{"compound": "amorphous In-Ga oxide (In:Ga = 1:2)", "system": "O atom (bonded to 2 In and 2 Ga at 1.86 to 2.36 Å), defect-free, quenched sample 1", "method": "HSE06 on r²SCAN geometries", "remark": "such values missed their lab check; a learned potential made the glass", "¹⁷O QCC (C_Q) [MHz]": -1.90}
{"compound": "wurtzite gallium nitride", "space_group": "P6_3mc", "system": "sulfur atom occupying a nitrogen lattice site (S_N)", "method": "r²SCAN with HSE06 band edges", "remark": "a further charge may be stable; this method missed its lab check", "most positive stable charge state [e]": 1, "minimum stable charge state [e]": 0.00}
{"compound": "C-doped Janus 2H-WSSe monolayer, C on the Se sublattice, free-standing", "method": "r²SCAN+rVV10", "remark": "not checked against measurements", "formation energy when neutral (from graphite and solid Se) [eV]": 3.05}
{"compound": "a-In–Ga–Zn–O with cation ratio In:Ga:Zn = 3:1:2", "system": "O atom (bonded to 2 In and 1 Zn at 1.94 to 2.18 Å), melt-quench model no. 4, without defects", "method": "r²SCAN", "remark": "such values missed their lab check; a learned potential made the glass", "¹⁷O QCC (C_Q) [MHz]": 2.38, "quadrupolar asymmetry parameter ηQ": 0.59}